compound & symmetry & system & method & remark & result \\
\hline
NiPt2CoFe2 & P4mm & - & EAM (force field) & without LO-TO splitting & highest Γ-point phonon frequency 292 1/cm \\
CrCu2S4 & I-42m & 2D sheet, number of layers: 3 & DFT-LDA & - & VBM depth below vacuum 5.6 eV \\
AlCr4Te8 & F-43m & neutral missing Te atom (3-fold site), relative to the pure elements, supercell of 26 atoms & DFT (r2SCAN) & - & defect formation energy 1.5 eV \\
Pt13Ni3 & Amm2 & neutral Pt vacancy (site 6 of 7), 32-atom cell & DFT-LDA & - & DOS within ~0.4 eV of EF 1.563 states/eV per atom; spin polarization near the Fermi level -18.78 %; total magnetic moment per cell 9.188 Bohr magnetons; highest spin magnetic moment among all atomic sites 0.813 Bohr magnetons \\
BiAu2Mg & P4/mmm & (110) slab, 4.8 Å thick & r²SCAN+D4 & - & calculated energy gap 0.0 eV \\
Cu2Bi2SrBaS6 & Amm2 & - & DFT (PBEsol) & - & median optical transition energy E_med 4.100 eV; mixing enthalpy with respect to Cmcm BaBiCuS3 and Cmcm SrBiCuS3 2.601 meV atom⁻¹ \\
1T-ZrTe2 & - & Ca-on-Zr substitution, 1 of 9 replaced & rVV10 & - & substitution energy E_sub 0.2 eV \\
ZnMgSrGe2 & I-4m2 & (100) slab, 4.4 Å thick & PET-MAD-S 1.6 (machine-learned potential) & - & E_surf 0.9 J/m2 \\
InCu4Pd7 & P-1 & neutral missing Pd atom (site 3 of 4), relative to the pure elements, supercell of 24 atoms & DFT (PBEsol) & - & defect formation energy 1.3 eV \\
Ni2Co5Fe7 & P4/mmm & Pt-on-Fe substitution (site 4 of 4), 14.3% Pt substitution & DFT (PBEsol) & - & DOS within ~0.4 eV of EF 0.904 states/eV per atom; spin polarization near the Fermi level -58.76 %; total magnetic moment per cell 26.8 Bohr magnetons; highest spin magnetic moment among all atomic sites 2.795 Bohr magnetons \\
TiSnS3Se & - & neutral Ti vacancy in a sheet, 36-atom cell & DFT (PBEsol) & doubtful & electron work function 5.7 eV \\
CaCs2I4 & I4/mmm & (100) slab, 9.1 Å thick & HISS & doubtful: it includes the strain energy of another functional's geometry & E_surf 0.1 J/m2 \\
Al2AsSb & R-3m & (010) slab, 3.8 Å thick & DFT (PBEsol) & - & electron work function 4.7 eV \\
TaNbAsP & Cc & neutral Nb vacancy (site 1 of 2), 32-atom cell, from the pure elements & BEEF-vdW & - & defect formation energy 3.8 eV \\
Sr3PdP4 & Immm & Ba substituting for Sr (8-fold site), 1 in 12 & DFT-LDA & doubtful: it includes the strain energy of another functional's geometry & substitution energy E_sub 0.0 eV \\
Cu2Y3 & Cmmm & - & DFT (PBEsol) & - & minimum optical phonon frequency ω_min at the Γ point (imaginary modes negative) 86.23 1/cm \\